## EtOH adsorbed on GaAs(110), with one OH on each top Ga and one H on each top As, coverage 0.74 per nm², intact
r2SCAN+rVV10 results
remark: the surface is metastable, as it has a lower form
distortion energy of the surface on adsorption: 0.07 eV
distortion energy of the adsorbate, E_dist,ads: 0.02 eV
ΔE_int of the deformed adsorbate and slab: -0.93 eV
E_ads,nl (nonlocal dispersion part of the adsorption energy): -0.19 eV

## wurtzite gallium nitride (P6₃mc), complex formed by Ca incorporated on the Ga sublattice and Sn incorporated on the Ga sublattice (CaGa–SnGa), in its lowest form at each charge
HSE results
remark: not checked against measurements
ε(+1/0) − E_VBM at ΔV/V = -1.5% (hydrostatic): 0.259 eV
ε(+1/0) − E_VBM at ΔV/V = +1.5% (hydrostatic): 0.270 eV
ε(+1/0) − E_VBM at -2% biaxial (001) strain: 0.200 eV
ε(+1/0) − E_VBM at +2% biaxial (001) strain: 0.184 eV
Fermi level above EV at which the stable charge state changes between +1 and 0, for the lowest-energy defect orientation at -1% strain under uniaxial stress along [100]: 0.220 eV
Fermi level above EV at which the stable charge state changes between +1 and 0, for the lowest-energy defect orientation at +1% strain under uniaxial stress along [100]: 0.240 eV

## reaction Al(N(CH3)2)2(CH3)* → Al(N(CH3)2)2* + CH3* on Al-terminated D023-ZrAl3(110)
r2SCAN+rVV10//rev-vdW-DF2 results
remark: this method puts whole depositions too far uphill
reaction energy with each species adsorbed separately: 0.35 eV

## AlAs (F-43m), Mn on Al's site at the Al core of the perfect 60° dislocation, Burgers vector 1/2⟨110⟩, line along ⟨110⟩, glide plane (111), core structure: glide set, with a 5/7 ring and a single period, one defect per 16.1 Å of line
r²SCAN results
remark: this method missed its lab check in Si; includes the potential of a charged line, which depends on the cell
defect–dislocation binding energy at EF = EV + 0.4 eV, positive for attraction: 1.23 eV
defect–dislocation binding energy at EF = EV + 1.21 eV, positive for attraction: 0.60 eV

## ZnEt2 adsorbed on bare β-Si3N4(10-10), coverage 0.76 per nm², intact
HSE06-D3//r2SCAN+rVV10 results
remark: not checked against measurements; at best metastable, as a reacted form is lower in r2SCAN+rVV10
adsorption energy, defined as E(adsorbate/surface) − E(surface) − E(free adsorbate): -1.70 eV

## cubic diamond (carbon), substitutional Au (AuC), charge -2, spin 1/2, about Cs symmetry, nucleus: C with 3 C at 1.47 to 1.50 Å and 1 Au at 1.91 Å, 3.07 Å from the atom with the most spin, mean of 2 alike
r2SCAN on HSE06 geometries results
remark: in a test radical the isotropic part was over 25% off the all-electron value
carbon-13 contact hyperfine coupling: 6.50 MHz
dipolar part of the ¹³C hyperfine interaction, (A∥ − A_iso)/2: 7.30 MHz

## the third transition state in the aqueous cleavage of the Si-N bond of Si(NH2)2(OH)-NHSiH3 (a cluster model of silicon nitride) by HF2⁻, no further explicit waters, etchant at 1 mol/L, associative path; at this point: Si-N breaks
ωB97M-V/SMD//B3LYP-D4 results
Wiberg bond order between the central Si and the leaving N: 0.21
IAO charge on the central Si atom: 1.83 e
net atomic charge of the leaving N from IAO population analysis: -1.00 e

## elementary step SiHCl₃* → SiHCl₂* + Cl* over Ni/Si-terminated NiSi(111) with 7.8 Ni adatoms per nm², 1.16 nm² cell
r2SCAN+rVV10//rev-vdW-DF2 results
remark: the same calculation in rev-vdW-DF2 missed its lab check on clean surfaces' barriers; an adsorbed state may be short-lived; it may split as it lands; only an estimate, as no saddle converged
energy barrier for the surface reaction from the adsorbed initial state: 0.17 eV

## monoclinic ZrO2 (P21/c), Mg on Zr's site next to N on O's site, charge +2, at a 3-fold site of O, C1 symmetry, local vibrational mode: the highest of 2, mainly a stretch of O-N
r²SCAN results
kinetic energy distribution (KED) fraction for the N atom in the defect: 0.53
squared amplitude of the normalised mass-weighted eigenvector on one O atom at a distance of 1.31 Å from the defect N: 0.39
squared amplitude of the normalised mass-weighted eigenvector on one O atom at a distance of 1.37 Å from the defect N: 0.08

## InN:Te (P63mc, [Te] = 2.0×10²¹ cm⁻³, 6.25% of N sites), periodic array of neutral dopants, at the undoped r2SCAN lattice, no spin-orbit coupling
TASK on r2SCAN geometries results
remark: the same calculation in HSE06 missed its lab check
computed ΔEg (undoped host, same electron density, jellium background): -0.103 eV
blue shift of the absorption edge of the undoped host at the same electron concentration in jellium: 2.265 eV
optical mass m_opt with the donors replaced by host atoms and jellium at the same free-electron count: 0.525 mₑ
unscreened free-carrier plasma energy of the undoped crystal with as many electrons and a uniform neutralising background: 2.29 eV

## clean anatase-TiO₂(101) slab, C atom (bonded to 2 H, C and Al; one of 2 alike) of intact adsorbed AlEt3, coverage 0.86 per nm²
r2SCAN ΔSCF on r2SCAN+rVV10 geometries results
remark: not checked against measurements; at best metastable, as a reacted form is lower
C 1s binding energy minus that of C with bonds to 2 H, C and Al in triethylaluminium vapour: -1.24 eV
initial-state C 1s CLS referenced to C bonded to 2 H, C and Al in AlEt3 vapor: -0.09 eV
core-hole screening contribution to the C 1s BE shift, referenced to C bonded to 2 H, C and Al in gaseous Al(C2H5)3: -1.15 eV

## monoclinic hafnium oxide (P2₁/c), complex formed by Y incorporated on the Hf sublattice and a Li interstitial defect (Y_Hf–Liᵢ), charge -1, spin 1/2, about C1 symmetry, nucleus: Hf with 7 O at 2.05 to 2.26 Å, 5.62 Å from the atom with the most spin
r2SCAN on HSE06 geometries results
remark: this charge is never the stable one
local spin population from Voronoi analysis: 0.013 electrons

## 4H-silicon carbide, Mo incorporated on the Si sublattice (MoSi), 4H polytype, charge -1, spin 3/2, on the quasi-cubic site of Si, about Cs symmetry, nucleus: Si with 4 C at 1.85 to 1.91 Å, 3.16 Å from the atom with the most spin, mean of 2 alike
PBEsol on HSE06 geometries results
local spin population from Voronoi analysis: 0.038 electrons

## monolayer of In₂Se₂Te adopting the α-In₂Se₃ structure, layer sequence Te–In–Se–In–Se from top to bottom, relaxed from a polar start, fourfold metal below and sixfold above
GGA-PBEsol results
remark: not checked against measurements; rough, as the gap is nearly or fully closed
out-of-plane distance Δz between the two surface atomic planes: 6.87 Å
middle anion height relative to the mean metal height, up positive: 0.461 Å
out-of-plane dipole moment per unit area P_2D (positive upward): -7.13 pC/m
electrostatic potential step ΔV (upper minus lower vacuum): -0.805 V

## uncovered (111) face of CoSi₂ with a terminal silicon–cobalt–silicon trilayer, O atom (bonded to C, and to Si of the surface) of intact adsorbed Co2(CO)8, coverage 0.91 per nm²
PBEsol ΔSCF on r2SCAN+rVV10 geometries results
remark: not checked against measurements; at best metastable, as a reacted form is lower
ΔEB(O 1s) + Φ(adsorbate-free surface), relative to the average over 6 O bonded to C in gaseous Co₂(CO)₈: -3.04 eV

## the first transition state in the aqueous cleavage of the Zr-O bond of Zr(OH)3-OZr(OH)3 (a cluster model of ZrO2) by HF, 1 further explicit water, etchant at 1 mol/L, a path on which the metal first binds the new group; at this point: Zr-F forms and H transfer
ωB97M-V/SMD//B3LYP-D4 results
Wiberg bond order between the central Zr and the leaving O: 0.91
IAO charge on the central Zr atom: 1.82 e
net atomic charge of the leaving O from IAO population analysis: -0.83 e
Wiberg bond order of the Zr–F bond being formed: 0.06

## gaseous In(OAc)3, name: tris(acetato)indium
binary-encounter-Bethe (BEB) theory on G0W0 levels//ωB97X-D3(BJ) results
remark: not checked against measurements
σ_ion (total, electron impact, 12 eV): 0.301 Å²
σ_ion (total, electron impact, 15 eV): 2.08 Å²
σ_ion (total, electron impact, 20 eV): 7.14 Å²
σ_ion (total, electron impact, 30 eV): 15.5 Å²
σ_ion (total, electron impact, 50 eV): 23.8 Å²
σ_ion (total, electron impact, 70 eV): 26.5 Å²

## the reaction (CH3)2NNH2* → CH3N(CH2)NH2* + H* on Rh(111) precovered with 1.9 acac per nm², 1.57 nm² cell, acac: acetylacetonate
r2SCAN+rVV10//rev-vdW-DF2 results
remark: the same calculation in rev-vdW-DF2 missed its lab check on clean surfaces' barriers; the barrier may be too high, as the path starts above the reactants' lowest state; the slab's lower magnetic state isn't used; the clean surface's cell may differ in width
transition-state destabilization relative to the clean surface, both energies referenced to the gas (positive = less stable): 0.13 eV

## pristine surface of amorphous Al₂O₃, surface Al atom (bonded to 3 O, and to Cl of the adsorbate; 0.1 Å below the adsorbate-free surface's top heavy atom) beside reacted BCl3 (split into BCl2 (on Al and O) and Cl (on Al)), coverage 0.90 per nm²
PBEsol ΔSCF on r2SCAN+rVV10 geometries results
remark: its lab check passed, but had no case like this; one small patch, and a learned potential made the glass; other products may be lower
ΔEB(Al 2p3/2) relative to the substrate line: 0.67 eV

## a regular Si atom (as a self-trapping site) near the interface of HfO2/SiO2 on Si(110), 0.9 Å into the amorphous SiO2 from interface 2, the first interface of SiO2 with HfO2, at a site bonded to 4 O
r²SCAN results
remark: one site in one model; shallow levels aren't counted
charge state stable for all Fermi levels in the Si band gap: 0.00 e

## uncovered (110) face of tungsten, N atom (bonded to 2 C and Ti) of intact adsorbed Ti(NMe2)4, coverage 0.88 per nm²
r2SCAN+rVV10 results
remark: at best metastable, as a reacted form is lower
shortest N–C bond: 1.44 Å
maximum N–C bond length: 1.45 Å
bond distance R(N–Ti): 1.96 Å
height above the topmost non-hydrogen atom of the adsorbate-free surface: 4.5 Å

## sphalerite (zinc sulfide), Pb incorporated on the Zn sublattice (PbZn), net spin 0 μB at charge +2 and 1 μB at charge +1
HISS results
total mass-weighted distortion ΔQ (+2/+1): 2.13 amu^½ Å
peak atomic displacement for the +2/+1 charge-state pair: 0.14 Å

## Hf(CH3NCH2)(N(CH3)2)2Cp adsorbed on Hf/N-terminated HfN(100)
rev-vdW-DF2 results
remark: some starts fell apart, so it may be short-lived
smallest bond length between Hf of the adsorbate and N of the surface: 2.22 Å
shortest bond from adsorbate Hf to surface Hf: 3.18 Å
smallest bond length between C of the adsorbate and Hf of the surface: 2.45 Å
smallest bond length between N of the adsorbate and Hf of the surface: 2.29 Å
r_max(Hf–C), adsorbate-internal bonds: 2.75 Å
r_max(Hf–N), adsorbate-internal bonds: 2.40 Å

## gaseous HfCl3(hmds), name: (bis(trimethylsilyl)amido)trichlorohafnium
binary-encounter-Bethe (BEB) theory on Hartree-Fock orbitals with an ωB97M-V threshold results
remark: not checked against measurements
Maxwellian electron-impact ionization rate coefficient at Te = 2 eV: 5.1e-16 m³/s
Maxwellian electron-impact ionization rate coefficient at Te = 3 eV: 5.2e-15 m³/s
Maxwellian electron-impact ionization rate coefficient at Te = 5 eV: 4.1e-14 m³/s
Maxwellian electron-impact ionization rate coefficient at Te = 10 eV: 2.4e-13 m³/s

## bilayer of GaSe-type Ga2SSe (S-Ga-Ga-Se from the bottom) on PtSe2 sliding from AbC AccA to AbC BaaB stacking, sites lettered from the bottom, anions in capitals, strained to a common lattice
LDA results
remark: not checked against measurements; the LDA lacks long-range dispersion
interlayer binding energy (in AbC BaaB stacking): 10.68 meV/Å²

## Al(dmap)Cl adsorbed on Al/Cu-terminated η2-CuAl(001) (axes b < c < a), dmap: 1-dimethylamino-2-propoxide
rev-vdW-DF2 results
shortest bond from adsorbate Al to surface Al: 2.47 Å
smallest bond length between O of the adsorbate and Al of the surface: 1.92 Å
smallest bond length between Cl of the adsorbate and Al of the surface: 2.65 Å
maximum C-C bond length within the adsorbate: 1.53 Å
d(Al–O) in the adsorbate: 1.85 Å
d(C–O) in the adsorbate: 1.45 Å

## AlF₃ (aluminum fluoride), F primary knock-on atom (PKA), α-AlF3 structure, bonded to 2 Al, 176-atom cell at 0 K, kicked along [0.76 0.24 -1 0.91], 28° from pointing at a bonded neighbour, on a line that passes 0.7 Å from the F atom 5.0 Å ahead, one trajectory after a recoil of 46.9 eV
r2SCAN molecular dynamics results
instantaneous KE of the primary recoil (t = 30.23 fs): 4.85 eV
instantaneous KE of the primary recoil (t = 45.3 fs): 1.84 eV
instantaneous KE of the primary recoil (t = 68.39 fs): 0.07 eV
instantaneous KE of the primary recoil (t = 101.51 fs): 0.62 eV
instantaneous KE of the primary recoil (t = 152.03 fs): 0.03 eV
instantaneous KE of the primary recoil (t = 228.01 fs): 0.22 eV

## the gas-phase abstraction Rh(MeCp)(chd) + H → Rh(cyclo[CH2CHCHCHCHCH])(MeCp) + H2, chd: 1,3-cyclohexadiene
r2SCAN-D4//ωB97X-D3(BJ) results
remark: the same calculation in ωB97M-V missed its lab check on activation energies
ΔH‡ (298 K, doublet path, vs. separated reactants): -22.3 kJ mol⁻¹

## a 4-atom Ru cluster on α-cristobalite SiO2(101) with 2.4 OSiMe3 and 2.4 OH per nm², unreacted with the surface
r2SCAN+rVV10 results
remark: this method missed its lab check; may include a change of the surface itself; an atom lies within the surface; the flat form isn't level
heaped or upright form energy, taken relative to the flat-lying form: 0.07 eV

## regular As-As bond with added H and OH near the interface of Al2O3 on As-terminated In0.5Ga0.5As(001), 1.2 Å into the In0.5Ga0.5As from interface 1, the upper As-terminated (001) face of In0.5Ga0.5As against Al2O3
HSE results
remark: one site in one model
total spin magnetisation in charge state 0: 0.00 μB

## gaseous TiPh(OMe)2, name: dimethoxo(phenyl)titanium
ωB97M-V//ωB97X-D3(BJ) results
remark: not checked against measurements
adiabatic electron affinity (EA_a): 0.55 eV

## a-InZnO (In:Zn = 5:1), O atom (neighbours In at 2.06 Å (which has 5 O), Zn at 2.10 Å (4 O), Zn at 2.15 Å (5 O), In at 2.29 Å (5 O); 2.8 Å from the defect) at an O vacancy (charge +2; the missing O was bonded to 2 In and 1 Zn; nearest metals Zn at 2.3 Å, In at 2.5 Å, In at 2.9 Å, Zn at 3.2 Å and In at 3.2 Å)
LAK ΔSCF on r2SCAN geometries results
remark: not checked against measurements; a learned potential made the glass; without the cell's charged background, about 0.2 eV higher per unit of positive charge
O 1s BE shift vs. mean O BE of the defect-free film: 0.23 eV